1. LaPO4 in I41/amd: G₀W₀@r²SCAN, before the exciton calculated E_g (G0W0, no excitonic correction) 8.54 eV
2. PbIrO3 in Fd-3m, #227: PBE E_form -0.89 eV/atom
3. Zr2TcAl3 in P6_3/mmc, #194: r2SCAN calculated density 5.75 g/cc, formation energy with respect to competing phases -26 meV per atom, cohesion energy 5.34 eV/atom, density of states at the Fermi level 0.53 per eV per atom
4. Mn2PtGa2 in R-3m, #166: r²SCAN+rVV10 calculated density 10.21 g/cc, formation energy with respect to competing phases 128 meV per atom, cohesion energy 4.19 eV/atom, density of states at the Fermi level 0.33 per eV per atom